DFT results

When TiNiIn5 (space group P4/mmm) is calculated with HSE (remark: without LO-TO splitting), the top zone-centre optical mode is 195 cm-1. We ran BEEF-vdW on SrCa3Pt (space group Pm-3m) and found that its formation energy is -0.46 eV/atom. We ran PET-OMat-S (machine-learned potential) on Si5C3Ge2 (space group I-4m2) (remark: without LO-TO splitting) and found that its top zone-centre optical mode is 686 cm-1. When NiCuZnAl (space group F-43m) is calculated with GGA-PBEsol, the B0 is 154 GPa. We ran HISS on MgLuZn (space group P-62m) (remark: doubtful: it relaxed to a cell whose proportions differ from the given one's by over 8%) and found that its volume per atom is 21.9 Å³ per atom. We ran LDA on MgZn4S4Se (space group R3m) (biaxially strained by +3% in the (0001) plane) and found that its theoretical lowest direct bandgap is 1.613 eV. We ran HISS on V2WMoSi4 (space group Pmm2) (remark: doubtful: it relaxed to a cell whose proportions differ from the given one's by over 8%) and found that its average DOS within approximately ±0.2 eV of the Fermi level is 0.335 states/eV per atom. We ran PET-MAD-S 1.6+D3(BJ) (machine-learned potential) on CsSnGaF6 (space group P1) (-3.6% strain along [001], no Poisson relaxation) (remark: doubtful: this method may have relaxed the cell to another structure than the given one) and found that its lowest zone-center optical phonon frequency (negative if imaginary) is 38.98 cm-1. We ran mBEEF on SnGe7Si4 (space group P3m1) (remark: doubtful: the cell isn't fully relaxed) and found that its volume per atom is 22.7 Å³ per atom. When Sr2La2Ag2SeS5 (space group Cm) is calculated with GGA-PBEsol, the formation energy is -1.63 eV/atom. We ran PET-MAD-S 1.6 (machine-learned potential) on VMoSi3Ge (space group Cm) (biaxially strained by +3% in the (100) plane) and found that its lowest zone-center optical phonon frequency (negative if imaginary) is 160.0 cm-1. We ran WC on SrAu2Si2 (space group I4/mmm) (remark: doubtful: it includes the strain energy of another functional's geometry) and found that its formation energy is -0.55 eV/atom.